tetragonal Ga2 Sb1 Se4 (P4/nnc) / r2SCAN+rVV10 / calculated a_V (lowest direct gap): -0.37 eV / B: 25.9 GPa
C14H8Cl4K2O5 (C2/c) / r2SCAN+rVV10 / calculated a_V (lowest direct gap): 0.19 eV / B: 16.5 GPa